crystal; system; method; remark; sum of the two in-plane components of the infrared intensity per cell [km/mol]
α-cristobalite SiO2(101) with 4.9 single silanols per nm²; band of the antisymmetric C-H stretch of CH3 bonded to Si (6 modes per cell) at the reacting site before the step O-SiMe3* + BCl3 → O-BCl2* + SiMe3Cl (earlier: SiMe3(NMe2) binds at O-H and loses NMe2 as HNMe2), 1.6 nm² cell; PBEsol; "not checked against measurements; rough, from few k-points"; 15